Benchmark for La3Ni13B2 (P6/mmm)

### Lattice constant a
| source | value | notes |
|---|---|---|
| PBE | 5.056 Å | calculated |
| expt. | 5.094 Å | 298 K |
| expt. | 5.072 Å | 298 K |

### Lattice constant c
| source | value | notes |
|---|---|---|
| PBE | 10.96 Å | calculated |
| expt. | 10.986 Å | 298 K |
| expt. | 10.942 Å | 298 K |